Mg₃GeC₂N₆ (#12) was studied in PBEsol (remark: doubtful: it relaxed to a cell whose proportions differ from the given one's by over 8%), where its static dielectric constant equals 13.9.